| compound | symmetry | method | energy relative to the Pmm2 structure [meV/atom] |
|---|---|---|---|
| monoclinic barium bismuth tantalum oxide (Ba2BiTaO6) | C2/m, monoclinic | AM05 | -115.3 |